At the r2SCAN level, Mg2GaAs (Cm) shows a ⟨q_Bader⟩(Mg) of 1.58 e, a ⟨q_Bader⟩(Ga) of -0.71 e and a ⟨q_Bader⟩(As) of -2.46 e. At the r2SCAN+rVV10 level, Li4HgCl6 (Cm) shows an atomic volume of 19.3 Å^3/atom. According to r2SCAN, V2CrGa (Ama2) has a second-order elastic constant C11 of 231 GPa, a second-order elastic constant C12 of 60.0 GPa, a second-order elastic constant C13 of 57.1 GPa, a second-order elastic constant C22 of 219 GPa, a second-order elastic constant C23 of 63.3 GPa and a second-order elastic constant C33 of 231 GPa. At the r2SCAN level, the 193Ir Mössbauer spectrum of LaIr2Sn2 (I4/mmm) shows a δ(Ir) relative to metallic Ir of 0.74 mm/s.